Computed values

Compound & Symmetry & Functional & Formation energy [eV/atom] \\
\hline
tetragonal BaYPt$_{2}$ & P4/mmm & PBEsol & -0.92 \\